DFT results

PBEsol+DMFT gives BaB2VO6 (R-3) a largest lasting moment of a d shell in the paramagnet of 0.987 μB and a largest instantaneous moment of a d shell of 1.524 μB.